{"formula": "ZnCd3Ta2N6", "sg": "C2/m", "xc": "PBEsol", "remark": "doubtful: the cell and its end members may not have kept one structure", "energy of mixing from Cd2TaN3 and Zn2TaN3 in the C2/m structure [meV/atom]": 8.092}